Simulation summary

[r²SCAN ΔSCF on HSE06 geometries] Si(001)–SiO2 interface model 2, Si atom (bonded to 2 O at 1.62 to 1.64 Å and 2 Si at 2.31 to 2.42 Å; 0.1 Å into the amorphous SiO2 from the interface) in a stack (remark: atoms' shifts narrowly missed their lab check; one small model of the interface; the frozen core made Si's shifts 12% too large in test molecules; includes this model's interface dipole): core-level Si 2p binding-energy shift (relative to the mean line inside the Si) = 1.87 eV